Crystal	Symmetry	System	Functional	Result
orthorhombic HfO₂ (hafnium oxide)	Pca2₁, no. 29	Al-for-Hf substitution adjacent to a Zr-for-Hf substitution	r²SCAN	(+/0) CTL above the VBM -0.12 eV; (0/−) CTL above the VBM 0.33 eV
stannite Cu2CdSiTe4	I-42m	Cu on Si's site	HSE	(−/2−) CTL above the VBM 0.66 eV; (−/2−) CTL below the CBM 0.64 eV; (2−/3−) CTL above the VBM 1.22 eV; (2−/3−) CTL below the CBM 0.07 eV